According to HSE06 on r2SCAN+rVV10 geometries, t-HfO2:Be (P42/nmc) with 3.12% Be on the cation sublattice and 1.56% charge-compensating V_O on the O sublattice (on a (001) polar-phase template at -2% epitaxial strain, in its own energetically favored orientation, one Hf31BeO63 quasirandom configuration) (remark: not checked against measurements; the tetragonal cell is distorted, and is tetragonal only on average) has a HOMO offset relative to the polar Pca2_1 film, with levels aligned at the anions of 0.06 eV and a conduction band edge relative to that of the polar Pca21 film, with levels aligned at the anions of 0.57 eV.
At the HSE06 on r2SCAN+rVV10 geometries level, HfO2:Ti (6.25 cat%) in the monoclinic P21/c phase (on a (001) polar-phase template at +2% epitaxial strain, in its own energetically favored orientation, one Hf30Ti2O64 quasirandom configuration) (remark: not checked against measurements) shows a HOMO offset relative to the polar Pca2_1 film, with levels aligned at the anions of 0.11 eV and a conduction band edge relative to that of the polar Pca21 film, with levels aligned at the anions of 0.02 eV.
According to HSE06 on r2SCAN+rVV10 geometries, polar orthorhombic (Pca21) HfO2 with Ce on 12.5% of the cation sites (on a (111) polar-phase template at +2% epitaxial strain, in its own energetically favored orientation, one Hf28Ce4O64 quasirandom configuration) (remark: not checked against measurements) has a HOMO offset relative to the polar Pca2_1 film, with levels aligned at the anions of 0.00 eV and a conduction band edge relative to that of the polar Pca21 film, with levels aligned at the anions of 0.00 eV.
At the HSE06 on r2SCAN+rVV10 geometries level, tetragonal (P42/nmc) ZrO2 with uncompensated O vacancies on 1.56% of the O sites (in-plane lattice fixed to that of the (001)-oriented polar phase under +2% biaxial strain, own lowest-energy orientation, Zr32O63 supercell) (remark: not checked against measurements; the tetragonal cell is distorted, and is tetragonal only on average) shows a HOMO offset relative to the polar Pca2_1 film, with levels aligned at the anions of -0.08 eV and a conduction band edge relative to that of the polar Pca21 film, with levels aligned at the anions of 0.14 eV.
According to HSE06 on r2SCAN+rVV10 geometries, orthorhombic antipolar Hf0.5Zr0.5O2 (space group No. 61, Pbca) containing barium on 6.25% of its cation sites and charge-balancing oxygen vacancies on 3.12% of its O sites (on a (111) polar-phase template at 0% epitaxial strain, in its own energetically favored orientation, one Hf15Zr15Ba2O62 quasirandom configuration) (remark: not checked against measurements) has a HOMO offset relative to the polar Pca2_1 film, with levels aligned at the anions of -0.12 eV and a conduction band edge relative to that of the polar Pca21 film, with levels aligned at the anions of 0.05 eV.
According to HSE06 on r2SCAN+rVV10 geometries, t-Hf0.5Zr0.5O2:Sr (P42/nmc) with 6.25% Sr on the cation sublattice and 3.12% charge-compensating V_O on the O sublattice (on a (001) polar-phase template at +2% epitaxial strain, in its own energetically favored orientation, one Hf15Zr15Sr2O62 quasirandom configuration) (remark: not checked against measurements; the tetragonal cell is distorted, and is tetragonal only on average) has a HOMO offset relative to the polar Pca2_1 film, with levels aligned at the anions of -0.08 eV and a conduction band edge relative to that of the polar Pca21 film, with levels aligned at the anions of 0.50 eV.
At the HSE06 on r2SCAN+rVV10 geometries level, polar orthorhombic (Pca21) HfO2 with Sc on 6.25% of the cation sites and compensating vacancies on 1.56% of the O sites (on a (001) polar-phase template at +2% epitaxial strain, in its own energetically favored orientation, one Hf30Sc2O63 quasirandom configuration) (remark: not checked against measurements) shows a HOMO offset relative to the polar Pca2_1 film, with levels aligned at the anions of -0.01 eV and a conduction band edge relative to that of the polar Pca21 film, with levels aligned at the anions of 0.03 eV.
At the HSE06 on r2SCAN+rVV10 geometries level, O-deficient, Sr-doped monoclinic HfO2 (P21/c), 6.25% of cation sites holding Sr and 3.12% of O sites empty for charge neutrality (on a (001) polar-phase template at +2% epitaxial strain, in its own energetically favored orientation, one Hf30Sr2O62 quasirandom configuration) (remark: not checked against measurements) shows a HOMO offset relative to the polar Pca2_1 film, with levels aligned at the anions of 0.12 eV and a conduction band edge relative to that of the polar Pca21 film, with levels aligned at the anions of 0.07 eV.
At the HSE06 on r2SCAN+rVV10 geometries level, polar orthorhombic (Pca21) ZrO2 with Nd on 6.25% of the cation sites and compensating vacancies on 1.56% of the O sites (clamped to the polar phase's (111) plane at -2% biaxial strain, in its own lowest orientation, one quasi-random Zr30Nd2O63 cell) (remark: not checked against measurements; 4f levels left out) shows a HOMO offset relative to the polar Pca2_1 film, with levels aligned at the anions of 0.00 eV and a conduction band edge relative to that of the polar Pca21 film, with levels aligned at the anions of 0.00 eV.
At the HSE06 on r2SCAN+rVV10 geometries level, polar orthorhombic (Pca21) HfO2 with La on 12.5% of the cation sites and compensating vacancies on 3.12% of the O sites (clamped to the polar phase's (111) plane at 0% biaxial strain, in its own lowest orientation, one quasi-random Hf28La4O62 cell) (remark: not checked against measurements) shows a HOMO offset relative to the polar Pca2_1 film, with levels aligned at the anions of 0.00 eV and a conduction band edge relative to that of the polar Pca21 film, with levels aligned at the anions of -0.03 eV.
At the HSE06 on r2SCAN+rVV10 geometries level, O-deficient, Sr-doped monoclinic Hf0.5Zr0.5O2 (P21/c), 3.12% of cation sites holding Sr and 1.56% of O sites empty for charge neutrality (on a (001) polar-phase template at +2% epitaxial strain, in its own energetically favored orientation, one Zr16Hf15SrO63 quasirandom configuration) (remark: not checked against measurements) shows a HOMO offset relative to the polar Pca2_1 film, with levels aligned at the anions of 0.03 eV and a conduction band edge relative to that of the polar Pca21 film, with levels aligned at the anions of 0.34 eV.
According to HSE06 on r2SCAN+rVV10 geometries, Ti:HfO2 in the non-polar Pbcn phase, 12.5% Ti on cation sites (on a (111) polar-phase template at +2% epitaxial strain, in its own energetically favored orientation, one Hf28Ti4O64 quasirandom configuration) (remark: not checked against measurements) has a HOMO offset relative to the polar Pca2_1 film, with levels aligned at the anions of -0.20 eV and a conduction band edge relative to that of the polar Pca21 film, with levels aligned at the anions of 0.18 eV.
According to HSE06 on r2SCAN+rVV10 geometries, t-HfO2:Y (P42/nmc) with 12.5% Y on the cation sublattice and 3.12% charge-compensating V_O on the O sublattice (on a (001) polar-phase template at +2% epitaxial strain, in its own energetically favored orientation, one Hf28Y4O62 quasirandom configuration) (remark: not checked against measurements; the tetragonal cell is distorted, and is tetragonal only on average) has a HOMO offset relative to the polar Pca2_1 film, with levels aligned at the anions of 0.04 eV and a conduction band edge relative to that of the polar Pca21 film, with levels aligned at the anions of 0.52 eV.
According to HSE06 on r2SCAN+rVV10 geometries, t-Hf0.5Zr0.5O2:Zn (P42/nmc) with 3.12% Zn on the cation sublattice and 1.56% charge-compensating V_O on the O sublattice (on a (001) polar-phase template at +2% epitaxial strain, in its own energetically favored orientation, one Zr16Hf15ZnO63 quasirandom configuration) (remark: not checked against measurements; the tetragonal cell is distorted, and is tetragonal only on average) has a HOMO offset relative to the polar Pca2_1 film, with levels aligned at the anions of -0.21 eV and a conduction band edge relative to that of the polar Pca21 film, with levels aligned at the anions of 0.26 eV.
According to HSE06 on r2SCAN+rVV10 geometries, Ti:Hf0.5Zr0.5O2 in the non-polar Pbcn phase, 12.5% Ti on cation sites (on a (001) polar-phase template at -2% epitaxial strain, in its own energetically favored orientation, one Hf14Zr14Ti4O64 quasirandom configuration) (remark: not checked against measurements) has a HOMO offset relative to the polar Pca2_1 film, with levels aligned at the anions of -0.39 eV and a conduction band edge relative to that of the polar Pca21 film, with levels aligned at the anions of 0.04 eV.
At the HSE06 on r2SCAN+rVV10 geometries level, O-deficient, Ba-doped monoclinic Hf0.5Zr0.5O2 (P21/c), 3.12% of cation sites holding Ba and 1.56% of O sites empty for charge neutrality (on a (001) polar-phase template at -1% epitaxial strain, in its own energetically favored orientation, one Zr16Hf15BaO63 quasirandom configuration) (remark: not checked against measurements) shows a HOMO offset relative to the polar Pca2_1 film, with levels aligned at the anions of 0.00 eV and a conduction band edge relative to that of the polar Pca21 film, with levels aligned at the anions of -0.06 eV.